Calculated properties

ReF4 [I4/mmm], (001) surface by r2SCAN+rVV10 → IP 8.02 eV
famatinite InGa3As4(102) surface by r2SCAN+rVV10 → IP 5.16 eV
PbSc2S4(100) surface [Pnma, #62] by r2SCAN → IP 5.51 eV
KBeBAs2 [I-4m2], (112) surface by r2SCAN+rVV10 → IP 3.56 eV
rubidium beryllium phosphate (RbBePO4) [Pna2_1, #33], (100) slab by r2SCAN → IP 5.68 eV
LiCaSb(210) surface [Pnma, #62] by r2SCAN → IP 4.30 eV
In3Al2BiSb4(11-20) surface [R3m, #160] by r2SCAN+rVV10 → IP 4.87 eV
AlRhO3(11-20) surface [R3m, #160] by r2SCAN → IP 5.21 eV
LiTi2N3(131) surface [C2/m, #12] by r2SCAN → IP 4.69 eV
ZnGa2ON2(11-20) surface [P3m1, #156] by r2SCAN → IP 5.12 eV
Li3CoTa2O8(001) surface [C2/m, #12], spin polarization neglected by r2SCAN+rVV10 → IP 4.80 eV
ZnSi3P2(110) surface [Cmc2_1, #36] by r2SCAN → IP 5.26 eV
MgBeMn2Al4Mo3O16(11-20) surface [P3m1, #156] by r2SCAN → IP 4.87 eV
Mg2WBe3C4(10-11) surface [P-3m1, #164] by r2SCAN → IP 3.61 eV
LiAlP2Se6(0001) surface [P-31c, #163] by r2SCAN+rVV10 → IP 6.22 eV
Mg4Se3S [R3m], (11-20) surface by r2SCAN+rVV10 → IP 6.39 eV